{"formula": "monoclinic hafnium oxide", "case": "copper interstitial defect complexed with a scandium-for-hafnium substitution (Cuᵢ–Sc_Hf), charge +1, spin 1/2, about C1 symmetry, nucleus: Cu with 4 O at 1.90 to 1.93 Å, 1 Sc at 2.51 Å and 1 Hf at 2.59 Å, part of the defect and with the most spin", "xc": "DFT-HSE06", "remark": "transition-metal guests' couplings missed their lab check; the orbital term is left out, and may be large", "⁶³Cu anisotropic hyperfine constant b (A∥ = a + 2b) [MHz]": -261}
{"formula": "zincite (zinc oxide)", "case": "indium-for-zinc substitution complexed with a copper-for-zinc substitution (In_Zn–Cu_Zn), charge +1, spin 1/2, about C1 symmetry, nucleus: Cu with 4 O at 1.91 to 2.14 Å, part of the defect and with the most spin", "xc": "DD-PBE0 on HSE06 geometries", "remark": "transition-metal guests' couplings missed their lab check; the orbital term is left out, and may be large", "⁶³Cu anisotropic hyperfine constant b (A∥ = a + 2b) [MHz]": -282}
{"formula": "α-quartz SiO2", "sg": "P3221", "case": "C on O's site next to interstitial Cu, charge +2, spin 1/2, about C1 symmetry, nucleus: Cu with 2 O at 1.86 to 1.89 Å and 1 C at 2.11 Å, part of the defect, 2.11 Å from the atom with the most spin", "xc": "DFT-HSE06", "remark": "transition-metal guests' couplings missed their lab check; may be spin-contaminated; the orbital term is left out, and may be large", "⁶³Cu anisotropic hyperfine constant b (A∥ = a + 2b) [MHz]": -187}